DFT results

cubic calcium rhodium boride Ca2Rh6B [Fm-3m, no. 225] was studied in PET-OMAD-S (machine-learned potential), where its lowest ω_opt(Γ) (< 0 if imaginary) equals 97.65 cm⁻¹.
Within BEEF-vdW, the (110) surface of RuPt [P4/nmm] (7.6 Å film) is found to have a D(E) averaged from about 0.2 eV below to about 0.2 eV above EF of 1.216 states/eV per atom.